crystal, space group, case, method, result
Ga3ZnAu4La2, C222, "Y_La defect, 1 out of 6", r2SCAN meta-GGA, DOS near E_F (about ±0.4 eV) 0.508 states/eV per atom
InCr2Cl6(11-20) surface, P-31m, 12.4 Å thick, r2SCAN meta-GGA, ionisation energy 5.87 eV
ZnCd7S8, Imm2, "neutral V_S defect (next to 5 Cd and 1 Zn), supercell size: 32 atoms", r2SCAN+D4, theoretical largest eigenvalue gap in the neighborhood of the Fermi level 0.456 eV; theoretical HOMO-LUMO energy gap ΔE_HL 0.456 eV
Pd9Zr2Y, P4/mmm, "neutral Zr_Pd defect (site 1 of 4), supercell size: 24 atoms", r2SCAN meta-GGA, average displacement of first-nearest-neighbor atoms away from the defect site 0.012 angstrom; maximum atomic displacement in the host lattice 0.039 angstrom
clinopyroxene CoSrGe2O6(001) surface, -, 5.3 Å thick, r2SCAN meta-GGA, magnetization M 0.30 μB per atom
GaLaSe2, Pm, -, HSE06 hybrid DFT, theoretical largest eigenvalue gap in the neighborhood of the Fermi level 0.918 eV; theoretical HOMO-LUMO energy gap ΔE_HL 0.918 eV
TiNaCs2Br6, -, "film, in (110) orientation,, slab thickness of about 8 Å", HSE06 hybrid DFT, magnetization M 0.10 μB per atom
FePtO3, Cmmm, -, vdW-DF, magnetization M 0.60 μB per atom